First-principles data

TMA/GaN(101̄0) (clean surface), coverage 1.01 per nm², intact
functional: HSE06-D3//r2SCAN+rVV10
remark: not checked against measurements; partly dissociated, with a bond stretched by over 18%; at best metastable, as a reacted form is lower in r2SCAN+rVV10
E_ad with ½ E(Al2Me6) as the gas-phase reference: -2.08 eV

AlCl₃ adsorption on Si(100)-2×1 with a single F on each atom of every dimer, coverage 0.85 per nm², intact
functional: RPBE-D3//r2SCAN+rVV10
remark: not checked against measurements; at best metastable, as a reacted form is lower in r2SCAN+rVV10
adsorption energy using one-half the total energy of free Al₂Cl₆ as the zero: -0.04 eV

atomic Si on the Ru(0001) surface, 1.7 Si atoms/nm², most stable site
functional: BEEF-vdW on rescaled rev-vdW-DF2 geometries
remark: the same calculation in rev-vdW-DF2 missed its lab check on pure metals
adsorption energy (Si taken from solid Si, negative if exothermic): -0.86 eV

one H₂O molecule on free-standing single-layer graphene with one O-substituted nanopore (six C atoms of one ring removed, 6 edge C → O)
functional: RPBE-D3(0) on r2SCAN+rVV10 geometries
remark: r2SCAN+rVV10 missed its lab check on the few such cases measured
adsorption energy E_ads in the physisorbed state (negative when bound): -0.280 eV

atomic argon (one atom) on free-standing pristine ML 1H-MoSe₂
functional: RPBE-D3(0) on r2SCAN+rVV10 geometries
remark: r2SCAN+rVV10 missed its lab check on the few such cases measured
adsorption energy E_ads in the physisorbed state (negative when bound): -0.093 eV

clean InP(001) with the (2×4) mixed-dimer reconstruction, reaction P2(g) → P2* (adsorption of a growth species), 2.77 nm² cell
functional: RPBE//r2SCAN+rVV10
remark: not checked against measurements; a bond of the slab itself opens
adsorbate binding energy E_b (negative if bound): -1.58 eV

H-covered (0001) surface of AlN, reaction GaCH3(g) → GaCH3* (adsorption of a growth species), H on three top atoms in four, 1.00 nm² cell
functional: RPBE//r2SCAN+rVV10
remark: not checked against measurements
adsorbate binding energy E_b (negative if bound): -2.06 eV

AlMe2Cl adsorbed on chlorinated rutile TiO2(110), with 2.6 terminal Cl and 2.6 bridging Cl per nm², coverage 0.87 per nm², intact
functional: ωB97M-V//r2SCAN+rVV10
remark: not checked against measurements; depends on the slab's thickness; at best metastable, as a reacted form is lower in r2SCAN+rVV10
adsorption energy referenced to ½ [Me2AlCl]2: -1.03 eV

AlMe3 adsorbed on amorphous Si3N4 with 4.3 F and 4.3 NH per nm², coverage 0.86 per nm², intact
functional: RPBE-D3//r2SCAN+rVV10
remark: not checked against measurements; one small patch, and a learned potential made the glass; the surface is metastable, as it has a lower form
E_ad with ½ E(Al2Me6) as the gas-phase reference: -0.52 eV

single HF molecule on pristine unsupported hexagonal BL SiO₂
functional: HSE06-D3(BJ) on r2SCAN+rVV10 geometries
remark: r2SCAN+rVV10 missed its lab check on the few such cases measured
adsorption energy E_ads in the physisorbed state (negative when bound): -0.151 eV
energy at the minimum within the aperture relative to the separated gas and sheet: -0.23 eV

atomic N on the Si-terminated MnP-type RhSi(011) surface, axes b < a < c, 1.3 N atoms/nm², most stable site
functional: RPBE on rescaled rev-vdW-DF2 geometries
remark: the same calculation in rev-vdW-DF2 missed its lab check on pure metals
adsorption energy of N relative to gas-phase NH₃ − 3/2 H₂ (negative = exothermic): 1.86 eV

AlMe3 adsorbed on TiN(111), with a full layer of NH in the places of the next N, coverage 1.08 per nm², intact
functional: r2SCAN+rVV10
remark: not checked against measurements; an idealized termination
E_ad with ½ E(Al2Me6) as the gas-phase reference: -0.44 eV

clean Si(001)-(2×1) capped with a single atomic layer of As, reaction InCH3(g) → InCH3* (adsorption of a growth species), 2.36 nm² cell
functional: rev-vdW-DF2//r2SCAN+rVV10
remark: not checked against measurements
adsorbate binding energy E_b (negative if bound): -1.02 eV

atomic Cl on the Si-terminated tetragonal MoSi2(112) surface, 1.2 Cl atoms/nm², most stable site
functional: rev-vdW-DF2
remark: this method missed its lab check on pure metals
adsorption energy (Cl taken from gaseous HCl minus ½ H2, negative if exothermic): -1.52 eV

N adatom on Cu(111), 2.0 N atoms/nm², most stable site
functional: BEEF-vdW on rescaled rev-vdW-DF2 geometries
remark: the same calculation in rev-vdW-DF2 missed its lab check on pure metals
adsorption energy of N relative to gas-phase NH₃ − 3/2 H₂ (negative = exothermic): 2.39 eV

one CO molecule on free-standing monolayer h-BN with a triangular nine-atom hole (six B and three N) whose 9 rim atoms each carry one H
functional: r2SCAN+rVV10
remark: r2SCAN+rVV10 missed its lab check on the few such cases measured
adsorption energy (in its physisorption well on the way in, negative if bound): -0.185 eV
energy at the minimum within the aperture relative to the separated gas and sheet: -0.185 eV
adsorption energy (in its physisorption well on the way out, negative if bound): -0.124 eV
barrier to pass through the sheet from its deepest physisorption well: 0.185 eV
E(highest point of passage) − E(well inside the opening): 0.184 eV